Simulation summary

TiNbC in P3m1, P3m1 order with 50% unlike pairs | vdW-DF-cx (remark: doubtful: it includes the strain energy of another functional's geometry) | total energy minus that of the P-3m1 configuration in which 12% of pairs are unlike 1.023 meV atom⁻¹